Simulation summary

| crystal | space group | system | functional | remark | formation energy [eV/atom] | experiment |
|---|---|---|---|---|---|---|
| Sr₂ZnO₂Cl₂ | C2/m, No. 12 | - | DFT-PBEsol | - | -2.3 | - |
| MgCdPbSnTe₄ | P2/m, No. 10 | - | DFT-PBEsol | - | -0.4 | - |
| NbSn2Se2Te4 | P3m1 | - | DFT (LDA) | doubtful: it includes the strain energy of another functional's geometry | -0.2 | - |
| VPt₂S₆ | P3̄m1, No. 164 | - | r2SCAN+D3(BJ) | - | -0.7 | - |
| KBaAs | P6̄2m, No. 189 | - | PET-OMat-S (machine-learned potential) | - | -0.7 | - |
| BaAu₃Si | P4/nmm, No. 129 | - | r2SCAN+rVV10 | - | -0.6 | - |
| ZrGeO₄ | R3̄m, No. 166 | - | optB86b-vdW | - | -2.4 | - |
| Ir₄As₄TeS₃ | R3, No. 146 | - | MACE-MPA-0+D3(BJ) (machine-learned potential) | - | -0.6 | - |
| CaCo₂Sn₂ | I4/mmm, No. 139 | - | DFT-r2SCAN | - | -0.1 | - |
| Zr₈Zn₂GaPd | P422, No. 89 | - | DFT-r2SCAN | - | -0.3 | - |
| Ba₂ScMoO₆ | Fm3̄m, No. 225 | - | RPA@r2SCAN | doubtful: it includes the strain energy of another functional's geometry | -3.1 | - |
| Sr₄Pd₂Au | R3m, No. 160 | R3m ordered phase, 75% dissimilar pairs | MS-PBEl | doubtful: it includes the strain energy of another functional's geometry | -0.5 | - |
| Ag₄NiPtSe₄ | Cm, No. 8 | - | DFT-r2SCAN | doubtful: it includes the strain energy of another functional's geometry | -0.2 | - |
| AuAlSnSe₄ | C2, No. 5 | C2 ordering | DFT-r2SCAN | doubtful: it includes the strain energy of another functional's geometry | -0.5 | - |
| CsErCdSe₃ | Cmcm, No. 63 | - | PET-OMat-S (machine-learned potential) | - | -1.4 | - |
| PtNiAg₂Al₆ | Amm2, No. 38 | - | PET-OMat-S (machine-learned potential) | - | -0.3 | - |
| rutile-type SiO₂ | - | - | DFT-HSE06 | - | -2.8 | formation enthalpy = -874.4 kJ/mol (stishovite, 298 K) |
| In₂SnI₆ | R3, No. 146 | - | SevenNet-0+D3(BJ) (machine-learned potential) | - | -0.8 | - |
| Na₂MgZnF₆ | R3, No. 146 | - | SevenNet-0 (machine-learned potential) | - | -2.8 | - |
| TiMnInC | P6₃mc, No. 186 | - | DFT-PBEsol | - | -0.4 | - |
| RuIrNi₄Si₆ | Pmm2, No. 25 | - | DFT-PBEsol | - | -0.6 | - |
| CoIrF₆ | P3̄, No. 147 | - | GAM | doubtful: it includes the strain energy of another functional's geometry | -1.6 | - |
| RuFeCoGa | F4̄3m, No. 216 | - | r2SCAN+rVV10 | - | -0.2 | - |
| Zr₃Ru₂Pt | P4/mmm, No. 123 | - | OFR2 | doubtful: it includes the strain energy of another functional's geometry | -0.7 | - |